Simulation summary

r2SCAN+rVV10 on rescaled rev-vdW-DF2 geometries gives subsurface interstitial C under the Co/Si-terminated CoSi(100) surface (1.3 C atoms/nm², most stable site 2.15 to 4.3 Å deep) (remark: the same calculation in rev-vdW-DF2 missed its lab check on pure metals; the slab may have a lower magnetic state) an energy with respect to surface-adsorbed C of 2.33 eV.

r2SCAN+rVV10 on rescaled rev-vdW-DF2 geometries predicts that C at a subsurface interstitial site of Si-terminated C54-TiSi₂(111) (axes a < b < c, 1.5 C atoms/nm², most stable site 2.15 to 4.3 Å deep) (remark: the same calculation in rev-vdW-DF2 missed its lab check on pure metals; the clean surface is partly reconstructed; reference state: a host atom moved far off its site) has an energy with respect to surface-adsorbed C of 1.38 eV.